diamond(111), with one H on each top C atom, after replacing 1.1 H per nm² by Cl, reaction H(surface) + HCl(g) → Cl(surface) + H2(g), 0.88 nm² cell | r2SCAN+rVV10 (remark: this method missed its lab check on metals) | cumulative average reaction energy up to this coverage, starting from zero: 0.60 eV
PH3 adsorbed on GaAs(110), with one OH on each top Ga and one H on each top As, coverage 0.74 per nm², intact | HSE06-D3//r2SCAN+rVV10 (remark: not checked against measurements; the surface is metastable, as it has a lower form) | E_ads (negative for stable adsorption): -0.35 eV
reaction of H3O⁺(aq) with the SnO2 model cluster SnF3-OSn(OH)3 that hydrolyzes the Sn–O bond, 3 further explicit waters, etchant at 1 mol/L, hydrolysis | r2SCAN-D4/SMD//B3LYP-D4 (remark: this method missed its lab check; the change with temperature is unreliable; the metal has fewer neighbors than in many solids, so may react far more easily than its film; the metal may hold too few waters; ωB97M-V's barriers on metals are below measured ones; forms with a further bridge, which can be much lower, were left out) | per-bond log10 TST rate (rate in s⁻¹) for 1 M etchant at T = 80 °C: 3.4 | per-bond log10 TST rate (rate in s⁻¹) for 1 M etchant at T = 160 °C: 5.1
bare Ge(100), with buckled dimers (p(2×2)), Zr atom (in C9H17N2Zr; bonded to 2 N and 5 C, and to Ge of the surface) of the adsorbed product of the step ZrCp(NMe2)3 → Zr(C5H5)(NMe2)2* + NMe2*, coverage 0.78 per nm² | r2SCAN ΔSCF on r2SCAN+rVV10 geometries (remark: not checked against measurements; the product may have lower forms; less sure for a transition metal in a compound) | initial-state part of the Zr 3d5/2 shift (relative to Zr bonded to 3 N and 5 C in gaseous ZrCp(NMe2)3): 2.15 eV
gaseous Y(OMe)3, name: trimethoxoyttrium | binary-encounter-Bethe (BEB) theory on G0W0 levels//ωB97X-D3(BJ) (remark: not checked against measurements) | total cross section for ionization by electron impact at 10 eV: 0.0577 Å² | total cross section for ionization by electron impact at 12 eV: 1.21 Å² | total cross section for ionization by electron impact at 15 eV: 3.03 Å² | total cross section for ionization by electron impact at 20 eV: 7.30 Å² | total cross section for ionization by electron impact at 30 eV: 13.2 Å² | total cross section for ionization by electron impact at 50 eV: 18.5 Å²
amorphous In-Ga-Zn-O (In:Ga:Zn = 3:1:2), metal with a share of the trapped electrons at interstitial H (charge -1; with two electrons trapped on metals) | LAK on r2SCAN geometries (remark: such values missed their lab check; a learned potential made the glass; most sites may ionize in a larger cell; some sites include a lasting rearrangement of the glass; most sites are probably less stable than at charge +1) | magnitude of the ⁷¹Ga quadrupole coupling constant C_Q, averaged over 7 sites where the metal is Ga: 20.4 MHz | lowest absolute value of e²qQ/h (C_Q) for ⁷¹Ga among 7 such sites occupied by gallium: 11.5 MHz | ⁷¹Ga nuclear quadrupole coupling constant C_Q (largest absolute value, 7 sites with Ga in that position): 30.0 MHz | 1σ scatter in the magnitude of C_Q(⁷¹Ga) over 7 sites occupied by Ga: 6.9 MHz
an O vacancy with added H near the interface of Al2O3 on GaN(0001), 4.8 Å into the amorphous Al2O3 from interface 1, the Ga face, (0001), of GaN against Al2O3 | r2SCAN (remark: one site in one model; not checked against measurements) | E_b (>0 bound) vs. interstitial H at 5.1 Å in a-Al2O3, E_F = E_CBM(GaN): 0.44 eV
Si2N2O in Cmc21, Al on Si's site next to a vacancy of O, in its lowest form at each charge | DD-r2SCAN (remark: not checked against measurements) | lowest principal value of the elastic dipole tensor for q = +1, E_F = E_VBM (positive = expansive): -1.1 eV | intermediate principal component of the defect elastic dipole in charge state +1, Fermi energy at the valence-band maximum, positive for a defect that expands the host: 9.8 eV | largest eigenvalue of the defect force-dipole tensor at charge +1, with the Fermi level at the valence band edge (positive when the defect expands the lattice): 12.0 eV
hexagonal GaN, phosphorus–phosphorus defect pair (P_N–P_N), charge +1, spin 1/2, about Cs symmetry, nucleus: P with 4 Ga at 2.23 to 2.29 Å, part of the defect and with the most spin, mean of 2 alike | HSE06 (remark: this charge is never the stable one; the isotropic part lacks core polarization) | isotropic ³¹P hyperfine coupling constant: 153 MHz | ³¹P anisotropic hyperfine coupling constant b (A∥ = a + 2b): 120 MHz
amorphous In-Ga-Zn oxide (In:Ga:Zn = 1:2:1), defect-free | LAK on r2SCAN geometries (remark: such values missed their lab check, which had only other elements; a learned potential made the glass) | ¹¹⁵In ⟨abs(C_Q)⟩ (mean over 8 quenched cells): 210 MHz | lower end of the range of mean ¹¹⁵In C_Q magnitudes across 8 quenched samples: 193 MHz | largest site-averaged ¹¹⁵In C_Q magnitude among 8 quenched models: 238 MHz | 1σ sample-to-sample spread in the mean absolute ¹¹⁵In quadrupolar coupling constant C_Q across 8 quenched samples: 16 MHz
gaseous RhCp(CO)(NMe3), name: carbonyl(cyclopentadienyl)(trimethylamine)rhodium | binary-encounter-Bethe (BEB) theory on G0W0 levels//ωB97X-D3(BJ) (remark: not checked against measurements) | total cross section for ionization by electron impact at 8 eV: 0.689 Å² | total cross section for ionization by electron impact at 10 eV: 2.25 Å² | total cross section for ionization by electron impact at 12 eV: 4.13 Å² | total cross section for ionization by electron impact at 15 eV: 7.63 Å² | total cross section for ionization by electron impact at 20 eV: 14.8 Å² | total cross section for ionization by electron impact at 30 eV: 25.3 Å²
polar orthorhombic (Pca21) HfO2 with Gd on 6.25% of the cation sites and compensating vacancies on 1.56% of the O sites, (001) film at 0% biaxial strain, one quasi-random Hf30Gd2O63 cell, lowest unconstrained path found for polarization reversal in 32 formula units | HSE06 on r2SCAN+rVV10 geometries (remark: not checked against measurements; the path passes a structure below both polar states) | transition-state energy for polarization switching, relative to the initial polar state: 34.7 meV per formula unit